DFT results

Q: What does ωB97M-V/SMD//B3LYP-D4 give for the third transition state in the aqueous cleavage of the Zr-N bond of ZrF3-NHZr(OH)3 (a cluster model of the oxidised surface of a nitride of Zr) by H2O2 (keeping its O-O bond) (3 further explicit waters, etchant at 1 mol/L, a path on which the metal first binds the new group; at this point: Zr-N breaks and H transfer)?
A: The Wiberg index of the scissile Zr–N bond to the leaving group is 0.06, the IAO net charge q(Zr) of the central atom is 1.87 e and the IAO partial charge of the leaving nitrogen atom is -0.95 e.